Formula, Space group, System, Method, Remark, Result
C-type yttrium oxide, -, "Si(Y)-Si(Y) pair, charge +2, C1 symmetry, local vibrational mode: the highest of 8", r²SCAN, -, "share of the mode's kinetic energy (on an O 1.66 Å from the defect's Si, the higher in share of 2 such) 0.46; share of the mode's kinetic energy (on one of the defect's two Si) 0.23; share of the mode's kinetic energy (on the other of the defect's two Si) 0.11; share of the mode's kinetic energy (on an O 1.66 Å from the defect's Si, the lower in share of 2 such) 0.10; share of the mode's kinetic energy (on an O 1.69 Å from the defect's Si) 0.03; angle of the motion from a ⟨111⟩ direction (for one of the defect's two Si) 27 degrees"
ZnO (zinc oxide), -, "Si(Zn)-Cu(Zn) pair, charge +2, C1 symmetry, local vibrational mode: the 4th highest of 4, mostly of atoms other than the defect's Si", r²SCAN, -, "share of the mode's kinetic energy (on an O 1.67 Å from the defect's Si, the highest in share of 3 such) 0.29; share of the mode's kinetic energy (on an O 1.67 Å from the defect's Si, the 2nd highest in share of 3 such) 0.28; share of the mode's kinetic energy (on an O 1.67 Å from the defect's Si, the 3rd highest in share of 3 such) 0.27; share of the mode's kinetic energy (on an O 1.64 Å from the defect's Si) 0.12; share of the mode's kinetic energy (on the defect's Si) 0.03"
GaN (gallium nitride), -, "Ca(Ga)-B(Ga) pair, charge 0, Cs symmetry, local vibrational mode: the 5th highest of 9, mostly of atoms other than the defect's B, in a phonon gap", r²SCAN, -, "share of the mode's kinetic energy (on an N 1.54 Å from the defect's B, the higher in share of 2 such) 0.41; share of the mode's kinetic energy (on an N 1.44 Å from the defect's B) 0.34; share of the mode's kinetic energy (on a nearby Ca) 0.06; share of the mode's kinetic energy (on an N 1.54 Å from the defect's B, the lower in share of 2 such) 0.03"
baddeleyite (zirconia), -, "N(O)-Hf(Zr) pair, charge +4, at a 3-fold site of O, C1 symmetry, local vibrational mode: the 2nd highest of 2, an asymmetric O-N-O stretch", r²SCAN, -, share of the mode's kinetic energy (on the defect's N) 0.60; share of the mode's kinetic energy (on an O 1.37 Å from the defect's N) 0.21; share of the mode's kinetic energy (on an O 1.35 Å from the defect's N) 0.13
InP (indium phosphide), -, "Si(In)-Be(In) pair, charge 0, Cs symmetry, local vibrational mode: the 7th highest of 12 found about its light atoms, mostly of atoms other than the defect's Be and Si, in a phonon gap", r²SCAN, further local modes may be missing; the cell may be too small, "share of the mode's kinetic energy (on a P 2.24 Å from the defect's Be, the lower in share of 2 such) 0.07; share of the mode's kinetic energy (on the defect's Be) 0.04"
2H-tungsten diselenide, -, "P(Se)-Cl(Se) pair, 2H polytype, at the measured lattice, charge 0, C3v symmetry, local vibrational mode: the highest of 2", r²SCAN, -, "share of the mode's kinetic energy (on the defect's P) 0.84; share of the mode's kinetic energy (on the defect's Cl) 0.06; share of the mode's kinetic energy (on a W 2.43 Å from the defect's P, the highest in share of 3 such) 0.03; share of the mode's kinetic energy (on a W 2.43 Å from the defect's P, the 2nd highest in share of 3 such) 0.03; share of the mode's kinetic energy (on a W 2.43 Å from the defect's P, the 3rd highest in share of 3 such) 0.03; angle of the motion from the c axis (for the defect's P) 1 degrees"
monoclinic gallium oxide, -, "Si(Ga)-Ca(Ga) pair, charge 0, at a 6-fold site of Ga and a 4-fold site of Ga, C1 symmetry, local vibrational mode: the 4th highest of 4, mostly of atoms other than the defect's Si", r²SCAN, may lie within the host's longitudinal optical band, "share of the mode's kinetic energy (on an O 1.66 Å from the defect's Si, the higher in share of 2 such) 0.40; share of the mode's kinetic energy (on an O 1.65 Å from the defect's Si) 0.22; share of the mode's kinetic energy (on an O 1.66 Å from the defect's Si, the lower in share of 2 such) 0.15; share of the mode's kinetic energy (on the defect's Si) 0.07; share of the mode's kinetic energy (on an O 1.61 Å from the defect's Si) 0.04"
HfZrO4 (HZO), "Pc, no. 7", "Sr(Hf)-Si(Hf) pair, polar orthorhombic phase, Hf and Zr in alternate (001) planes, charge -2, C1 symmetry, local vibrational mode: the 2nd highest of 3", r²SCAN, -, "share of the mode's kinetic energy (on the defect's Si) 0.29; share of the mode's kinetic energy (on an O 1.66 Å from the defect's Si, the higher in share of 2 such) 0.29; share of the mode's kinetic energy (on an O 1.66 Å from the defect's Si, the lower in share of 2 such) 0.17; share of the mode's kinetic energy (on an O 1.67 Å from the defect's Si) 0.09"
zinc-blende SiGe, -, "O(i)-Ga(Si) pair, an ordered alloy, charge -1, Cs symmetry, local vibrational mode: the 2nd highest of 3", r²SCAN, -, share of the mode's kinetic energy (on a Si 1.61 Å from the defect's O) 0.40; share of the mode's kinetic energy (on the defect's O) 0.39; share of the mode's kinetic energy (on a Ge 1.81 Å from the defect's O) 0.18; angle of the motion from a ⟨111⟩ direction (for the defect's O) 16 degrees
alpha-quartz germanium dioxide, "P3121, no. 152", "Si(Ge)-F(O) pair, charge +1, C1 symmetry, local vibrational mode: the 9th highest of 9, in a phonon gap", r²SCAN, may lie within the host's longitudinal optical band, "share of the mode's kinetic energy (on an O 1.62 Å from the defect's Si, the 3rd highest in share of 3 such) 0.03; share of the mode's kinetic energy (on a nearby Ge, the 3rd highest in share of 3 such) 0.03"